Calculated properties

SevenNet-l3i5 (machine-learned potential) gives a (10-10) slab of intermetallic CaAu<sub>2</sub>In (P6<sub>3</sub>/mmc, #194) (4.1-Å-thick slab) a surface formation energy of 0.8 J m-2.

PET-OMat-S (machine-learned potential) predicts that a (101) slab of intermetallic Ca<sub>4</sub>PtAu (P4/mmm, #123) (16.2-Å-thick slab) has a surface formation energy of 0.4 J m-2.

PET-OMat-S (machine-learned potential) gives a (0001) slab of intermetallic Sc<sub>4</sub>Co<sub>2</sub>Au (R-3m, #166) (21.3-Å-thick slab) a surface formation energy of 1.0 J m-2.

DFT (r2SCAN) predicts that a (110) slab of intermetallic Ru<sub>2</sub>RhPt (P4mm, #99) (5.7-Å-thick slab) has a surface formation energy of 2.8 J m-2.

DFT (PBEsol) predicts that a (11-20) slab of magnesium mercury zinc telluride (MgHg<sub>2</sub>ZnTe<sub>4</sub>) (R3m, #160) (4.5-Å-thick slab) has a surface formation energy of 0.2 J m-2.

DFT (PBEsol) predicts that a (110) slab of intermetallic Ti<sub>2</sub>NbRh<sub>3</sub> (P4/mmm, #123) (4.1-Å-thick slab) has a surface formation energy of 2.3 J m-2.

hybrid DFT (HSE06) gives the (100) surface of Mg5S4Se (I4/mmm) (5.6 Å film) a surface formation energy of 1.0 J m-2.

DFT (PBEsol) gives a (001) slab of intermetallic Ag<sub>6</sub>Al (I4/mmm, #139) (13.5-Å-thick slab) a surface formation energy of 1.1 J m-2.

DFT (r2SCAN) predicts that a (101) slab of intermetallic CoIn<sub>2</sub> (I4/mcm, #140) (10.5-Å-thick slab) (remark: doubtful: it includes the strain energy of another functional's geometry) has a surface formation energy of 0.8 J m-2.

DFT (PBEsol) gives a (001) slab of CuTeSe (P2<sub>1</sub>3, #198) (12.6-Å-thick slab) a surface formation energy of 0.3 J m-2.

SG4 gives a (11-20) slab of zirconium titanium arsenide (ZrTiAs<sub>2</sub>) (P-3m1, #164) (5.5-Å-thick slab) (remark: doubtful: it includes the strain energy of another functional's geometry) a surface formation energy of 1.7 J m-2.

DFT (PBEsol) predicts that a (10-11) slab of intermetallic Y<sub>2</sub>Hf<sub>2</sub>Ir<sub>3</sub> (R-3m, #166) (3.9-Å-thick slab) has a surface formation energy of 1.9 J m-2.

PET-MAD-S 1.6 (machine-learned potential) predicts that the (100) surface of Li2HgHF6 (C2/m) (5.6 Å film) has a surface formation energy of 0.3 J m-2.

DFT-LDA predicts that a (010) slab of InGaBP<sub>3</sub> (Cm, #8) (7.3-Å-thick slab) (remark: doubtful: it includes the strain energy of another functional's geometry) has a surface formation energy of 0.8 J m-2.

SG4 gives a (001) slab of strontium silver aluminum selenide (SrAg<sub>2</sub>AlSe<sub>4</sub>) (I222, #23) (7.8-Å-thick slab) (remark: doubtful: it includes the strain energy of another functional's geometry) a surface formation energy of 0.4 J m-2.

MACE-MPA-0 (machine-learned potential) predicts that a (110) slab of intermetallic Zr<sub>4</sub>FeGa (P4/mcc, #124) (13.7-Å-thick slab) has a surface formation energy of 1.7 J m-2.

hybrid DFT (HSE06) gives the (110) surface of CaCuAs (I41md) (5.8 Å film) (remark: doubtful: it includes the strain energy of another functional's geometry) a surface formation energy of 0.8 J m-2.

DFT (PBEsol) gives a (111) slab of intermetallic MoCr (Fd-3m, #227) (13.8-Å-thick slab) a surface formation energy of 3.4 J m-2.

hybrid DFT (HSE06) predicts that a (110) slab of intermetallic Sc<sub>5</sub>NiAg<sub>4</sub> (P4/mmm, #123) (4.6-Å-thick slab) (remark: doubtful: it includes the strain energy of another functional's geometry) has a surface formation energy of 1.2 J m-2.

SevenNet-l3i5 (machine-learned potential) predicts that a (010) slab of uranium silicide (USi) (Pnma, #62) (5.2-Å-thick slab) has a surface formation energy of 1.2 J m-2.

hybrid DFT (HSE06) predicts that a (010) slab of intermetallic Pt<sub>3</sub>Cu<sub>2</sub>In (Cmmm, #65) (18.1-Å-thick slab) (remark: doubtful: it includes the strain energy of another functional's geometry) has a surface formation energy of 1.4 J m-2.

DFT (r2SCAN) predicts that a (001) slab of strontium osmium oxide (SrOsO<sub>3</sub>) (C2/m, #12) (8.2-Å-thick slab) has a surface formation energy of 0.9 J m-2.

SOGGA gives a (001) slab of lapieite (CuNiSbS<sub>3</sub>) (12.1-Å-thick slab) (remark: doubtful: it includes the strain energy of another functional's geometry) a surface formation energy of 0.4 J m-2.

DFT (PBEsol) predicts that a (100) slab of intermetallic WFeIr<sub>2</sub> (I4/mmm, #139) (5.7-Å-thick slab) has a surface formation energy of 3.6 J m-2.

HISS predicts that a (11-20) slab of molybdenum carbide (Mo<sub>2</sub>C) (R-3m, #166) (10.4-Å-thick slab) (remark: doubtful: it includes the strain energy of another functional's geometry) has a surface formation energy of 3.6 J m-2.

DFT (PBEsol) gives a (010) slab of KCNSe (Pbcm, #57) (16.7-Å-thick slab) a surface formation energy of 0.2 J m-2.

DFT-LDA gives a (10-10) slab of Y<sub>3</sub>Sb<sub>2</sub>S (P-3m1, #164) (14.4-Å-thick slab) (remark: doubtful: it includes the strain energy of another functional's geometry) a surface formation energy of 1.5 J m-2.

DFT (PBEsol) gives a (11-20) slab of intermetallic LaYBi<sub>2</sub> (R-3m, #166) (4.5-Å-thick slab) a surface formation energy of 0.9 J m-2.

DFT (r2SCAN) predicts that a (10-10) slab of palladium platinum antimonide (PdPtSb<sub>2</sub>) (P-3m1, #164) (14.3-Å-thick slab) has a surface formation energy of 0.7 J m-2.

DFT (r2SCAN) predicts that a (010) slab of tantalum niobium carbide (TaNb<sub>3</sub>C<sub>2</sub>) (Pmn2<sub>1</sub>, #31) (10.9-Å-thick slab) has a surface formation energy of 3.3 J m-2.

hybrid DFT (HSE06) gives a (101) slab of intermetallic Ti<sub>3</sub>FeRh<sub>2</sub> (P4/mmm, #123) (8.4-Å-thick slab) (remark: doubtful: it includes the strain energy of another functional's geometry) a surface formation energy of 2.6 J m-2.

DFT (PBEsol) predicts that a (001) slab of lutetium boride (LuB<sub>12</sub>) (Fm-3m, #225) (3.7-Å-thick slab) has a surface formation energy of 3.9 J m-2.